CaP2O6N2H6 (space group P21/c, #14), (110) surface plane / r2SCAN+rVV10 / ionization potential: 6.42 eV
Ca3SnO (space group R-3m), (01-18) surface / r²SCAN / surface energy: 1.07 J/m2